DFT results

Q: What does LDA on r²SCAN+rVV10 geometries give for a 180° domain wall on the (010) plane of Pca2_1 Hf0.5Zr0.5O2 (with the tetragonal pattern reversed and the polar layers shifted by half a cell, cations ordered in planes that alternate along c, at +2% biaxial strain across the polar axis) (remark: not checked against measurements)?
A: The wall energy is 292.3 mJ/m² and the barrier for the whole wall to move one step (with oxygen staying in its cation tetrahedron) is 388.0 mJ/m².

Q: What does LDA on r²SCAN+rVV10 geometries give for a 180° domain wall on the (010) plane of Pca2_1 HfO2 (tetragonal pattern kept, polar layers shifted by half a cell, -3% biaxial strain perpendicular to the polar axis) (remark: not checked against measurements)?
A: The wall energy is 446.6 mJ/m² and the barrier for the whole wall to move one step (with oxygen staying in its cation tetrahedron) is 86.5 mJ/m².

Q: What does r²SCAN+rVV10 give for the 180° domain wall on (11-20) in wurtzite Al0.083Ga0.917N (the armchair inversion boundary, one random arrangement of 240 sites) (remark: not checked against measurements)?
A: The wall energy is 390 mJ/m² and the mean barrier for the wall to move one step, held flat is 325 mJ/m².

Task: estimate the r²SCAN+rVV10 result for the 180° domain wall on (10-10) in wurtzite Al0.083Ga0.917N (the zigzag inversion boundary IDB*, one random arrangement of 216 sites) (remark: not checked against measurements).
Answer: wall energy 341 mJ/m² and mean barrier for the wall to move one step, held flat 573 mJ/m²